{"formula": "P substituting for Al at the coincidence interface of NiAl(110) with Ta-terminated WC-type TaN(0001)", "case": "1 solute per 1.51 nm², 13:20 surface unit cell match, twist angle 16.1°, TaN strain 1.5% and -0.6%", "xc": "PBEsol", "remark": "not checked against measurements; an idealized interface, with no sites tried inside the TaN", "lowest segregation energy, referenced to a substitutional site in bulk NiAl (negative values favour segregation) [eV]": -1.55}
{"formula": "bilayer MoSi2N4 in the parallel AbBcBbA BcCaCcB configuration", "case": "stacking order: bottom → top, anions: uppercase", "xc": "rev-vdW-DF2", "remark": "not checked against measurements", "calculated band gap [eV]": 1.60}
{"formula": "O interstitial defect in amorphous InGaZnO4", "case": "at a site where it rests at charge 0 as a peroxide ion, with O bonded to Ga at 2.05 Å, and O bonded to In at 2.15 Å, In at 2.21 Å, In at 2.65 Å, Fermi level at the conduction band minimum, against ½O2", "xc": "DD-PBE0", "remark": "a learned potential made the glass; not checked against measurements, and a related check on crystals missed; one site in one model", "ΔEf (charge 0) [eV]": 1.06, "ΔEf (charge -2) [eV]": -1.26}
{"formula": "free-standing (111) slab of polar orthorhombic (Pca21) Hf0.5Zr0.5O2 with 6 cation layers", "case": "polar axis along c, alternating Hf/Zr layers, 2 OH⁻ added to the positive face and 2 H⁺ to the negative face per 1×2 cell (91 Å²)", "xc": "one-shot HSE06 on r²SCAN+rVV10 orbitals and geometries", "remark": "this method missed its lab check; sensitive to the arrangement of H; the k-mesh can miss a band edge", "ionisation energy from the bulk band edge (polarisation's positive face) [eV]": 7.77, "IP (bulk VBM, P⁻ surface) [eV]": 7.13}
{"formula": "tetragonal germania", "case": "Sn_{Ge} center, growth conditions chosen to minimise the dopant's formation energy, chemical potentials of -0.16 eV (Sn) and 0 eV (Ge) referenced to the elements", "xc": "r²SCAN with HSE06 band edges", "remark": "not checked against measurements", "E_form at the VBM (q = 0) [eV]": 0.65, "defect formation energy with EF halfway between the VBM and CBM [eV]": 0.65}
{"formula": "tetragonal (P42/nmc) Hf0.5Zr0.5O2 with La on 3.12% of the cation sites and F on 1.56% of the anion sites", "case": "stress-free, one quasi-random Zr16Hf15LaO63F cell", "xc": "PBEsol", "remark": "not checked against measurements", "calculated band gap (counting any defect levels) [eV]": 4.18}
{"formula": "self-trapped holes (peroxide, charge state +2) in amorphous In-Ga-O (In:Ga = 1:5)", "case": "on atoms no more than a few Å from an O site at the VB top that originally had Ga–O bonds of 1.81 and 1.98 Å and one In–O bond of 2.07 Å", "xc": "HISS", "remark": "a learned potential made the glass; not checked against measurements, and a related check on crystals missed; one site in one model", "(2+/0) thermodynamic transition level below the conduction band edge [eV]": 2.76, "(2+/0) thermodynamic transition level above the valence band edge [eV]": 1.45}
{"formula": "rutile-phase TiO2 containing 1 Al and 1 Ta in place of Ti atoms per 8 formula units", "case": "lowest-energy configuration found, (110) film under 0% biaxial strain, space group Cm, ideal rutile axes with a ≤ b", "xc": "LDA", "remark": "not checked against measurements; for one orientation of the dopants", "cell parameter a [Å]": 4.551, "unit cell parameter b [Å]": 4.551, "lattice parameter c [Å]": 2.929, "volume per formula unit [Å³]": 30.33, "largest absolute difference between a cell angle and 90° [°]": 0.3}
{"formula": "gas-phase dissociative electron attachment e⁻ + AlCl2(NHMe) → AlCl2⁻ + NHMe", "xc": "PBE0-D3(BJ)//ωB97X-D3(BJ)", "remark": "not checked against measurements", "thermochemical threshold at 0 K [eV]": 1.82}
{"formula": "free-standing HfO2 slab (parent phase: antipolar orthorhombic Pbca, orientation: (100), cation layers: 5)", "case": "hkl relative to a 10.0 Å × 5.2 Å × 5.0 Å cell, unpassivated", "xc": "HSE06 on r²SCAN+rVV10 geometries", "remark": "not checked against measurements; the k-mesh can miss a band edge", "electron affinity χ referenced to the bulk CBM on the side with the higher vacuum level [eV]": 2.64, "electron affinity from the bulk CBM at the surface with the lower vacuum level [eV]": 2.38}
{"formula": "Cu", "sg": "Fm-3m", "case": "free-standing 1.24 nm thick (111) film, 6 atomic layers, with 9 O atoms/nm² adsorbed in an ordered layer on the top face, 300 K, current along [1-21]", "xc": "r²SCAN", "remark": "not checked against measurements; magnetic here, unlike the bulk, perhaps spuriously; functionals differ widely on its moments", "ballistic conductance divided by width (Gb/W) [G₀/nm]": 13.3, "ballistic Landauer conductance per cross-sectional area G/A [×10¹⁵ S/m²]": 0.835, "ballistic conductance per unit area relative to bulk": 0.740, "bulk-normalized conductivity (CRTA, same τ as bulk)": 0.519, "majority-spin ballistic conductance fraction G_maj/(G_maj + G_min) [%]": 55, "ballistic conductance relative to the clean film along the same crystal direction": 0.740}
{"formula": "isolated Pd⁰–Os⁰ atom pair", "case": "lowest electronic state found, interaction energy divided by the bare nuclear Coulomb repulsion", "xc": "scalar-relativistic r²SCAN", "remark": "not checked against measurements; lacks spin-orbit coupling, which matters here", "screening function at an interatomic distance of 1.1 Å": 0.00328, "screening function at an interatomic distance of 1.2 Å": 0.00220, "screening function at an interatomic distance of 1.3 Å": 0.00145, "screening function at an interatomic distance of 1.4 Å": 0.000955, "screening function at an interatomic distance of 1.5 Å": 0.000609, "screening function at an interatomic distance of 1.6 Å": 0.000375}
{"formula": "the aqueous cleavage of the Si-N bond of Si(NH2)2F-N(SiH3)2 (a cluster model of silicon nitride) by H3PO4", "case": "3 further explicit waters, etchant at 1 mol/L, associative path", "xc": "ωB97M-V/SMD//B3LYP-D4", "remark": "this method missed its lab check", "G_rel of the reactant complex (RC) at 25 °C, with the infinitely separated reactants set to zero [kJ mol⁻¹]": 11.7, "ΔG of TS1 for Si-O bond formation at 25 °C with respect to the separate reactants [kJ mol⁻¹]": 22.8, "Gibbs free energy of the first intermediate (adduct) relative to the separated reactants at 25 °C [kJ mol⁻¹]": -12.9, "G(TS2, 2 H transfers) − G(separated reactants) at 25 °C [kJ mol⁻¹]": 2.5, "second-intermediate free energy referenced to the free reactants (adduct, 25 °C) [kJ mol⁻¹]": -39.3, "relative Gibbs energy of the third transition state (Si-O bond formation, 25 °C, separated reactants = 0) [kJ mol⁻¹]": -34.7}
{"formula": "amorphous In-Ga-Zn-O (In:Ga:Zn = 4:2:3)", "case": "O atom (bonded to 3 In; 4.00 Å from the defect) at interstitial H (charge -1; as a hydroxyl; nearest metals Zn at 2.5 Å, Zn at 2.5 Å, In at 2.6 Å, In at 2.9 Å and In at 3.0 Å)", "xc": "HSE06 on r²SCAN geometries", "remark": "such values missed their lab check; a learned potential made the glass; it may ionize in a larger cell; metals trap two of the electrons, and in HSE06 such forms are almost never as stable as charge +1", "¹⁷O C_Q [MHz]": 5.58}
{"formula": "SnO2 (tetragonal, P42/mnm) with 2.08% Ta occupancy of the Sn site (5.7×10²⁰ cm⁻³)", "case": "neutral dopants in a periodic supercell, undoped r2SCAN lattice parameters, without SOC", "xc": "r²SCAN", "remark": "the same calculation in HSE06 missed its lab check", "calculated electron-induced band gap change in the pristine host (jellium model, equal carrier density) [eV]": -0.003, "increase in the optical gap ΔEg,opt (undoped host, equal electron density in jellium) [eV]": 1.026, "m*_opt (undoped host + jellium, same electron concentration) [m_e]": 0.344, "bare plasma frequency ωp of the dopant-free host with equally many electrons in jellium [eV]": 1.52}
{"formula": "zb-AlN:La with La on 16.7% of cation sites", "case": "zero stress, one Al40La8N48 special quasirandom structure (SQS)", "xc": "HSE06 on r²SCAN+rVV10 geometries", "remark": "not checked against measurements", "ΔEv relative to wurtzite (anion alignment) [eV]": -0.49, "E_CBM − E_CBM(wurtzite), aligned at the anions [eV]": 0.35}
{"formula": "beta-gallium(III) oxide", "case": "Y_{Ga} center, octahedral Ga site, neutral charge state, defect concentration 1 × 10²⁰ cm⁻³", "xc": "PBEsol (partly with r²SCAN force constants) + T-matrix and Boltzmann transport", "remark": "the same calculation in r2SCAN missed its lab check", "mode-averaged phonon-defect scattering rate at 1.5 THz with only the interatomic force constants (IFCs) perturbed [ns⁻¹]": 2.8, "mode-averaged phonon-defect scattering rate at 2 THz with only the interatomic force constants (IFCs) perturbed [ns⁻¹]": 20, "mode-averaged phonon-defect scattering rate at 3 THz with only the interatomic force constants (IFCs) perturbed [ns⁻¹]": 65, "mode-averaged phonon-defect scattering rate at 4 THz with only the interatomic force constants (IFCs) perturbed [ns⁻¹]": 57, "mode-averaged phonon-defect scattering rate at 6 THz with only the interatomic force constants (IFCs) perturbed [ns⁻¹]": 42}
{"formula": "[Pb(C2H3N3)(H2O)5]2+ cation in aqueous media", "case": "pentagonal pyramidal, singlet, ligand bound by 1 ring N, protonated at ring N; ligand, in any protonation state: 1,2,4-triazole", "xc": "ωB97M-V/SMD//B3LYP-D4 with 12 explicit outer waters", "intrinsic atomic orbital charge summed over the explicit outer waters [e]": 0.50}
{"formula": "diamond cubic silicon", "sg": "Fd-3m, cubic", "case": "(Sn_{Si} + In_{Si}) complex, charge 0, spin 1/2, about C3v symmetry, nucleus: Si with 3 Si at 2.34 to 2.35 Å and 1 Sn at 2.52 Å, 2.52 Å from the atom with the most spin, mean of 3 alike", "xc": "r²SCAN on HSE06 geometries", "net spin within the atom's Voronoi cell [electrons]": 0.025}
{"formula": "free-standing θ-Al2O3(-201) slab (C2/m) with 10 cation layers", "case": "hkl relative to a 11.8 Å × 2.9 Å × 5.6 Å cell, unpassivated", "xc": "r²SCAN+rVV10", "remark": "the same calculation in HSE06 missed its lab check; the k-mesh can miss a band edge", "ionisation energy I from bulk Ev (mean of top and bottom faces) [eV]": 8.36}
{"formula": "wurtzite-type AlN with indium substituted on 4.17% of the cation sites", "case": "zero stress, one Al46In2N48 special quasirandom structure (SQS)", "xc": "PBEsol", "remark": "the same calculation in r2SCAN+rVV10 missed its lab check", "electronic dielectric constant in the basal plane": 4.65, "high-frequency relative permittivity ε∞ along c": 4.88}
{"formula": "clean TiN(100) vs. amorphous Si3N4 (4.3 NH2/nm², 4.3 NH/nm²)", "case": "initial uptake of bis(ethylcyclopentadienyl)ruthenium after the inhibitor methanethiol (100 Pa; a layer with a one-molecule gap in each cell wherever it stays), precursor partial pressure 10 Pa", "xc": "transition-state theory on r²SCAN+rVV10 (no better than guessing on published processes)", "remark": "this method missed its lab check on sticking probabilities; first steps on ideal surfaces, not a film's selectivity; one patch of a glass that a learned potential made; the slab has a lower form; this approach missed its lab check on selectivity; uptake on Si3N4 is rough; uptake on TiN(100) is rough", "log10 of the uptake rate on TiN(100) over that on Si3N4 at 150 °C": -3.3, "log10 of the uptake rate on TiN(100) over that on Si3N4 at 250 °C": -2.6, "log10 of the uptake rate on TiN(100) over that on Si3N4 at 350 °C": -2.1}
{"formula": "isolated Fe atom on defective free-standing ML GaSe (one V_Se, upper face)", "case": "as adsorbed, incident from above", "xc": "r²SCAN+rVV10", "net Bader charge of Fe [e]": 0.11, "μ_Fe (Hirshfeld) [μB]": 2.59, "total magnetization [μB]": 2, "shortest Fe-Ga distance [Å]": 2.41}
{"formula": "gas-phase reaction Bi(OEt)3 + H2O → Bi(OH)(OEt)2 + EtOH", "xc": "transition-state theory on ωB97M(2)//PBE0-D3(BJ)", "remark": "not checked against measurements; the barrier from the reactants' complex may be much higher", "log10 of the pseudo-first-order rate coefficient (s⁻¹) at 200 °C under 100 Pa of the co-reactant": -0.7, "log10 of the pseudo-first-order rate coefficient (s⁻¹) at 300 °C under 100 Pa of the co-reactant": -0.3, "log10 of the pseudo-first-order rate coefficient (s⁻¹) at 400 °C under 100 Pa of the co-reactant": 0.0}
{"formula": "TiN(001)/a-Al2O3/TiN(001) stack with 5.2 extra O atoms per nm²", "case": "O atom (bonded to 3 Al at 1.77 to 1.92 Å; 2.7 Å from the defect's centre; 3.8 Å into the amorphous Al2O3 from the electrode's outer plane) at H on O's site (1.8 Å into the amorphous Al2O3 from the electrode's outer plane) in a stack", "xc": "PBEsol ΔSCF on r²SCAN geometries", "remark": "atoms' shifts narrowly missed their lab check; one small model of the interface; the stack has a lower, rebuilt form; the oxide's binding energies are probably too high", "O 1s core-electron binding energy (CEBE) from the Fermi level, with one-line calibration to experiment [eV]": 531.19}
{"formula": "polar orthorhombic (Pca21) Hf0.5Zr0.5O2 with La on 6.25% of the cation sites and compensating vacancies on 1.56% of the O sites", "case": "(111) film at +1% biaxial strain, one quasi-random Hf15Zr15La2O63 cell, uniform polarization reversal with oxygen crossing the cation planes, through Pbcm", "xc": "HSE06 on r²SCAN+rVV10 geometries", "remark": "not checked against measurements", "energy barrier for polarization reversal [meV per formula unit]": 167.5}
{"formula": "Ti2CN", "sg": "I41/amd", "case": "Si on N's site, an ordered alloy", "xc": "r²SCAN", "Si Bader charge [e]": -1.05, "Si magnetic moment [μB]": 0.0, "defect relaxation volume [Å³]": 12.6, "minimum Si-Ti distance [Å]": 2.31}
{"formula": "β-Si3N4(0001) termination carrying 6.0 NH2 + 6.0 NH per nm²", "case": "C atom (in C6H15O3Si; bonded to 3 H and C; one of 3 alike) of the adsorbed product of the step N-H* + Si(OEt)4 → N-Si(OEt)3* + EtOH, 0.67 nm⁻² coverage", "xc": "r²SCAN ΔSCF on r²SCAN+rVV10 geometries", "remark": "not checked against measurements; the product may have lower forms", "core-level C 1s binding-energy shift (relative to C bonded to 3 H and C in gaseous Si(OEt)4) [eV]": -1.10, "initial-state part of the C 1s shift (relative to C bonded to 3 H and C in gaseous Si(OEt)4) [eV]": -0.18, "final-state (screening) part of the C 1s shift (relative to C bonded to 3 H and C in gaseous Si(OEt)4) [eV]": -0.92}
{"formula": "thermal ALD of CuAl2 on Al-terminated θ-CuAl2(001) from Cu(hfac)(vtms), then Al(CH3)3, then H2", "case": "doses: 10 Pa for 2 s then 100 Pa for 10 s then 100 Pa for 10 s, with 5 s purges, hfac: hexafluoroacetylacetonate, vtms: vinyltrimethylsilane, SiC5H12", "xc": "a mean-field microkinetic model on r²SCAN+rVV10//rev-vdW-DF2 (worse than guessing on published processes)", "remark": "this model missed its lab check; the model has no sink for the precursor's carbon, so any that stays limits growth; saturation is unsure, as dense layers rebuild the surface; no growth of CuAl2, with solid C favoured; that may be false, as this functional puts deposition too far uphill", "net growth per cycle of aluminum at a deposition temperature of 200 °C [atoms/nm²]": 0.00, "net growth per cycle of copper at a deposition temperature of 200 °C [atoms/nm²]": 0.00}
{"formula": "diamond-cubic germanium", "sg": "Fd-3m, cubic", "case": "Mn_{Ge} center", "xc": "r²SCAN", "QTAIM charge of the Mn atom with the defect in the 0 charge state [e]": 0.62, "QTAIM charge of the Mn atom with the defect in the -1 charge state [e]": 0.64}
{"formula": "Mo(N(CH3)2)3 adsorbed on Mo(110)", "xc": "rev-vdW-DF2", "shortest Mo_ads–Mo_surf distance [Å]": 2.38, "d_min(N–Mo), adsorbate N to surface Mo [Å]": 2.17, "longest intra-adsorbate Mo-N bond length [Å]": 2.19, "longest intra-adsorbate C-N bond length [Å]": 1.48}
{"formula": "single Mg atom on freestanding h-BN monolayer with a 21.8° tilt grain boundary of pentagon-heptagon (5-7) pairs containing N-N bonds", "xc": "HSE06+rVV10 on r²SCAN+rVV10 geometries", "remark": "not checked against measurements; the highest hop lies on one face, not in the crossing", "top-to-bottom penetration barrier (Eb) from the as-landed adsorbed state [eV]": 2.14, "penetration barrier from below, relative to the landing site [eV]": 1.98}